Simulation summary

Calculations on Ba2LuInO5 (Cm) with DFT (r2SCAN) yield a ΔE_mix vs. C2/m Ba2Lu2O5 and C2/m Ba2In2O5 of 0.315 meV/atom.